First-principles data

Ba₅Zr₂Ti₂WN₁₀ (space group P4) by r²SCAN+rVV10 => shear modulus G 31 GPa, tensile modulus 84 GPa
rocksalt hafnium nitride by r²SCAN => heat of formation -1.9 eV/atom [observed: formation enthalpy -88.2 kcal/mol, or -1.91 eV/atom (B1, 298 K)]
Li2Zr3N4 (space group R-3m) by r²SCAN => average volume per atom 11 Å3/atom
titanium beryllium boride (TiBeB) (space group P6₃/mmc) by r²SCAN => average volume per atom 10 Å3/atom
pyrochlore yttrium hafnate by r²SCAN => crystallographic density Dx 7.51 g/cm³, E_compound − E_competing phases 34 meV per atom, cohesive energy 7.55 eV/atom
scandium disilicate (Sc₂Si₂O₇) (space group P4₃2₁2) by HSE06 => calculated min. direct gap 6.61 eV
copper gold tantalum telluride (CuAu₂TaTe₄) (space group P4̄2m), temperature: 600, bands: hse06, carriers: electrons, doping: 19 by strained cells' levels (r²SCAN, without spin-orbit coupling) => CBM deformation potential E_def 1.6 eV
TiSn3O5 (space group P4mm) by Meep, on r²SCAN with the gap of HSE06 => wire-grid extinction ratio (ER) at λ = 248 nm 25.9 dB, WGP transmittance at 248 nm 48 %
TiOsIrAl (space group F-43m), (110) surface by r²SCAN => surface energy per unit area 2.9 J/m^2
NaYAg₃Sc₃Se₈ (space group R3̄m) by r²SCAN => average volume per atom 23 Å3/atom
(001) Ga₂₆O₃N₂₁ surface (space group Pm) by r²SCAN => surface energy per unit area 0.8 J/m^2
delafossite copper aluminum oxide (space group R3̄m), temperature: 300, grain: 20 by Boltzmann equation in PET-MAD, on a structure that the potential relaxed and DFT didn't => κl,avg (grain size 20 nm, 300 K, MLIP-BTE) 16.20 W m-1 K-1